* H-terminated Si(110) (one H per surface Si atom), etch step (*Si)(*SiH)2SiH + HF(g) + NH3(g) → (*Si)(*SiH)2SiF + H2(g) + NH3(g) (HF replacing H, with NH3 as the proton's relay), 1.25 nm² cell: transition-state theory on rev-vdW-DF2//r²SCAN+rVV10 (remark: r2SCAN+rVV10 missed its lab check on barriers) log10 of the forward rate constant (s⁻¹) at 25 °C, starting from the adsorbed reactant -2.7, log10 of the forward rate constant (s⁻¹) at 250 °C, starting from the adsorbed reactant 3.1, log10 of the forward rate constant (s⁻¹) at 600 °C, starting from the adsorbed reactant 6.1